First-principles data

## the aqueous cleavage of the Si-B bond of SiH2(OH)-BH3⁻ (a cluster model of boron-doped silicon) by water (helped by H3PO4), 3 further explicit waters, etchant at 1 mol/L, direct path with no adduct
LC-ωPBE-D3(BJ)/SMD//B3LYP-D4 results
remark: this method missed its lab check
G_rel of the reactant complex (RC) at 25 °C, with the infinitely separated reactants set to zero: 12.8 kJ/mol
Gibbs energy at 25 °C of the hydrogen-transfer transition state TS1 with respect to the infinitely separated reactants: 72.7 kJ/mol
Gibbs energy change on forming the intermediate (bond not yet broken) from the isolated reactants at 25 °C: 16.4 kJ/mol
second-transition-state Gibbs free energy relative to the reactant asymptote, Si-O forms and Si-B breaks, 25 °C: 31.5 kJ/mol
free energy of the product complex with respect to the isolated reactants at 25 °C: -56.4 kJ/mol

## reaction of aqueous HF with SiH(SiH3)2-H (a cluster model of silicon) that breaks the Si-H bond, 4 added explicit waters, c(etchant) = 1 mol/L, along the associative path
ωB97M-V/C-PCM//B3LYP-D4 results
remark: this method missed its lab check
G_rel of the reactant complex (RC) at 25 °C, with the infinitely separated reactants set to zero: 38.4 kJ/mol
ΔG(INT) vs. separated reactants (adduct, 25 °C): 93.2 kJ/mol
ΔG(separated reactants → TS2) at 25 °C (2 H transfers with Si–H bond breaking): 96.3 kJ/mol
free energy of the product complex with respect to the isolated reactants at 25 °C: -27.6 kJ/mol

## Mo–O bond cleavage in MoO2(OH)-OMoO2OH (a cluster model of MoO3) by HF2⁻ in aqueous solution, no additional explicit waters, 1 M etchant, path with the incoming group binding the metal first
PBE0-D3(BJ)/SMD//B3LYP-D4 results
remark: this method missed its lab check; includes the metal's uptake of water; the metal may hold too few waters; with so few waters the separated reactants lie too high, so the etchant seems too reactive; forms with a further bridge, which can be much lower, were left out
G_rel of the reactant complex (RC) at 25 °C, with the infinitely separated reactants set to zero: -27.7 kJ/mol
relative Gibbs energy of TS1 (Mo-F formation, 25 °C, separated reactants taken as zero): -9.2 kJ/mol
relative free energy of the pre-cleavage intermediate carrying a new non-aqua ligand on the metal (25 °C, sum of isolated reactants set to zero): -24.2 kJ/mol
Gibbs energy of the second transition state relative to the separated reactants (Mo-F forms, Mo-O breaks and H transfer, 25 °C): -7.2 kJ/mol
free energy of the product complex with respect to the isolated reactants at 25 °C: -28.2 kJ/mol

## aqueous cleavage of the Ge-H bond of GeH2(GeH3)-H (a cluster model of germanium) by acid hydrolysis with H3O⁺, direct reaction in 1 M etchant without forming an adduct, 3 extra explicit solvent waters
ωB97M-V/C-PCM//B3LYP-D4 results
remark: this method missed its lab check
G_rel of the reactant complex (RC) at 25 °C, with the infinitely separated reactants set to zero: 52.9 kJ/mol
ΔG‡ vs. separated reactants (Ge–O formation, Ge–H cleavage, 2 H transfers, 25 °C): 151.0 kJ/mol
free energy of the product complex with respect to the isolated reactants at 25 °C: 40.1 kJ/mol

## the aqueous cleavage of the Si-O bond of Si(GeH3)3-OH (a cluster model of SiGe) by H3PO4, 3 further explicit waters, etchant at 1 mol/L, direct path with no adduct
PBE0-D3(BJ)/SMD//B3LYP-D4 results
remark: this method missed its lab check
G_rel of the reactant complex (RC) at 25 °C, with the infinitely separated reactants set to zero: 17.1 kJ/mol
ΔG(TS) relative to separated reactants (Si–O formation, Si–O scission, H transfer, 25 °C): 69.9 kJ/mol
free energy of the product complex with respect to the isolated reactants at 25 °C: 2.6 kJ/mol

## aqueous cleavage of the Al-O bond of [AlF2(H2O)3-OH2]⁺ by water, model with 3 extra explicit waters, water-for-water substitution in pure water
PBE0-D3(BJ)/SMD//B3LYP-D4 results
remark: this method missed its lab check
G_rel of the reactant complex (RC) at 25 °C, with the infinitely separated reactants set to zero: -17.1 kJ/mol

## aqueous cleavage of the Si-Si bond of Si(OH)-Si at a corner of a ten-atom cage cut from silicon and capped with H, as on a (111) face (a cluster model of silicon) by F⁻ with NH4⁺, extra explicit H2O: 3, etchant: 1 mol/L, preassociated, mechanism: associative
r2SCAN-D4/SMD//B3LYP-D4 results
remark: this method missed its lab check
G_rel of the reactant complex (RC) at 25 °C, with the infinitely separated reactants set to zero: 12.6 kJ/mol
relative Gibbs energy of TS1 (Si-F formation, 25 °C, separated reactants taken as zero): 50.3 kJ/mol
free energy of intermediate 1 (adduct) at 25 °C with respect to the separated reactants: 36.7 kJ/mol
ΔG of the second intermediate vs. separated reactants (bond broken, new group bound to the center, 25 °C): 51.3 kJ/mol
G(TS3, H transfer) − G(isolated reactants) at 25 °C: 60.5 kJ/mol
free energy of the product complex with respect to the isolated reactants at 25 °C: -41.3 kJ/mol

## the aqueous cleavage of the Si-O bond of Si(CH3)(OH)2-OSi(OH)3 (a cluster model of a low-k organosilicate) by HF with H3PO4, 3 further explicit waters, etchant at 1 mol/L, its parts already together, associative path
PBE0-D3(BJ)/SMD//B3LYP-D4 results
remark: this method missed its lab check
G_rel of the reactant complex (RC) at 25 °C, with the infinitely separated reactants set to zero: 6.6 kJ/mol
Gibbs energy of activation for TS1 measured from the separated reactants (Si-F formation and H transfer, 25 °C): 59.3 kJ/mol
ΔG(INT) vs. separated reactants (adduct, 25 °C): 48.5 kJ/mol
free energy of the product complex with respect to the isolated reactants at 25 °C: 5.1 kJ/mol

## the aqueous cleavage of the Ta-O bond of TaO(OH)2-OTaO(OH)2 (a cluster model of Ta2O5) by oxalic acid, 3 further explicit waters, etchant at 1 mol/L, a path on which the metal first binds the new group
r2SCAN-D4/SMD//B3LYP-D4 results
remark: this method missed its lab check; includes the metal's uptake of water; the metal may hold too few waters; forms with a further bridge, which can be much lower, were left out
G_rel of the reactant complex (RC) at 25 °C, with the infinitely separated reactants set to zero: -84.5 kJ/mol
relative Gibbs energy of TS1 (Ta-O formation, 25 °C, separated reactants taken as zero): -81.5 kJ/mol
G_rel of the 1st intermediate (intact bond, new metal-bound group other than H2O, T = 25 °C, referenced to separated reactants): -112.6 kJ/mol
Gibbs free energy of TS2 (Ta–O bond formation) relative to the separated reactants at 25 °C: -77.1 kJ/mol
second-intermediate free energy referenced to the free reactants (bond not yet broken, entering group other than water bonded to the metal, 25 °C): -149.1 kJ/mol
free energy at 25 °C of the third activated complex (2 hydrogen transfers) with the separated reactants taken as zero: -95.7 kJ/mol

## Si–O bond cleavage in Si(OSiH3)2(OH)-OH (SiO2 cluster model) by HF with H3PO4 in aqueous solution, extra explicit H2O: 3, etchant: 1 mol/L, preassociated, mechanism: associative
r2SCAN-D4/SMD//B3LYP-D4 results
remark: this method missed its lab check
G_rel of the reactant complex (RC) at 25 °C, with the infinitely separated reactants set to zero: 21.5 kJ/mol
Gibbs energy of activation for TS1 measured from the separated reactants (Si-F formation and H transfer, 25 °C): 49.5 kJ/mol
free energy of intermediate 1 (adduct) at 25 °C with respect to the separated reactants: 27.8 kJ/mol
ΔG of the second intermediate vs. separated reactants (adduct, 25 °C): 28.3 kJ/mol
ΔG(TS3, Si–O cleavage) vs. separated reactants at 25 °C: 43.8 kJ/mol
free energy of the product complex with respect to the isolated reactants at 25 °C: -0.3 kJ/mol

## HCl attack on a Ga(OH)F(H2O)-OGa(OH)2(H2O) cluster representing Ga2O3 with Ga–O bond rupture in aqueous medium, 1 M pre-complexed etchant, +3 explicit H2O, new metal-ligand bond forms first
r2SCAN-D4/SMD//B3LYP-D4 results
remark: this method missed its lab check; includes the metal's uptake of water; the metal may hold too few waters; forms with a further bridge, which can be much lower, were left out
G_rel of the reactant complex (RC) at 25 °C, with the infinitely separated reactants set to zero: -62.8 kJ/mol
relative Gibbs energy of TS1 (Ga-Cl formation, 25 °C, separated reactants taken as zero): -27.6 kJ/mol
relative free energy of the pre-cleavage intermediate carrying a new non-aqua ligand on the metal (25 °C, sum of isolated reactants set to zero): -60.9 kJ/mol
relative free energy of TS2 at 25 °C (Ga-O cleavage, separated reactants taken as zero): -23.7 kJ/mol

## Ge–Si bond cleavage in GeH2(SiH3)-SiH3 (a cluster model of SiGe) by OH⁻ in aqueous solution, direct reaction in 1 M etchant without forming an adduct, 4 extra explicit solvent waters
ωB97M-V/C-PCM//B3LYP-D4 results
remark: this method missed its lab check
G_rel of the reactant complex (RC) at 25 °C, with the infinitely separated reactants set to zero: 40.2 kJ/mol
Gibbs free energy of the intermediate (bond cleaved, new group on the central atom) relative to the separated reactants at 25 °C: 105.1 kJ/mol
Gibbs free energy of the second transition state (H transfer) relative to the separated reactants at 25 °C: 120.6 kJ/mol
free energy of the product complex with respect to the isolated reactants at 25 °C: 29.6 kJ/mol

## In-As bond breaking by H2O in the water-solvated In(OH)2(H2O)-AsH2 cluster model of InAs, hydrolytic cleavage in neat water with 2 additional explicit waters
PBE0-D3(BJ)/SMD//B3LYP-D4 results
remark: this method missed its lab check; includes the metal's uptake of water; the metal may hold too few waters
G_rel of the reactant complex (RC) at 25 °C, with the infinitely separated reactants set to zero: -13.2 kJ/mol
ΔG(TS1) relative to reactants at infinite separation, 3 H transfers, 25 °C: 83.5 kJ/mol
relative Gibbs free energy of the intermediate at 25 °C (bond not yet cleaved, nothing new on the metal centre apart from water, separated reactants = 0): 49.6 kJ/mol
relative free energy of TS2 at 25 °C (In-As cleavage, separated reactants taken as zero): 62.8 kJ/mol
free energy of the product complex with respect to the isolated reactants at 25 °C: 55.7 kJ/mol

## Si–N bond cleavage in Si(OH)3-N(CH3)SiH3 (a cluster model of SiCN) by HF2⁻ in aqueous solution, 3 added explicit waters, c(etchant) = 1 mol/L, along the associative path
LC-ωPBE-D3(BJ)/SMD//B3LYP-D4 results
remark: this method missed its lab check
G_rel of the reactant complex (RC) at 25 °C, with the infinitely separated reactants set to zero: 11.7 kJ/mol
relative Gibbs energy of TS1 (Si-F formation, 25 °C, separated reactants taken as zero): 56.5 kJ/mol
ΔG(INT) vs. separated reactants (adduct, 25 °C): -5.7 kJ/mol
relative free energy of TS2 at 25 °C (Si-N cleavage, separated reactants taken as zero): -1.6 kJ/mol
free energy of the product complex with respect to the isolated reactants at 25 °C: -28.8 kJ/mol

## breaking of the Si–H bond in SiH2(OH)-H by aqueous OH⁻, 3 added explicit waters, c(etchant) = 1 mol/L, along the associative path
ωB97M-V/SMD//B3LYP-D4 results
remark: this method missed its lab check
G_rel of the reactant complex (RC) at 25 °C, with the infinitely separated reactants set to zero: -12.0 kJ/mol
Gibbs energy of activation for TS1 measured from the separated reactants (Si-O formation and H transfer, 25 °C): 42.8 kJ/mol
free energy of intermediate 1 (adduct) at 25 °C with respect to the separated reactants: 13.3 kJ/mol
relative free energy of TS2 at 25 °C (Si-H cleavage, separated reactants taken as zero): 44.2 kJ/mol
ΔG of the second intermediate vs. separated reactants (bond broken, new group bound to the center, 25 °C): 14.8 kJ/mol
G(TS3, H transfer) − G(isolated reactants) at 25 °C: 15.9 kJ/mol

## acidic Si–O hydrolysis (cluster: Si(CH3)2(OH)-OH, model for: low-k SiCOH, etchant: aq. H3O⁺), 3 added explicit waters, c(etchant) = 1 mol/L, along the associative path
DLPNO-CCSD(T)/CBS//B3LYP-D4 plus ωB97M-V/SMD solvation results
remark: this method missed its lab check; probably too high, as the hydronium must stay beside the bond
G_rel of the reactant complex (RC) at 25 °C, with the infinitely separated reactants set to zero: 32.4 kJ/mol
ΔG(INT) vs. separated reactants (adduct, 25 °C): 79.8 kJ/mol
free energy of the product complex with respect to the isolated reactants at 25 °C: 31.6 kJ/mol